1. low quartz (silica), pressure: 5 GPa: Vashishta (force field) enthalpy relative to the P6222 structure -40.78 meV/atom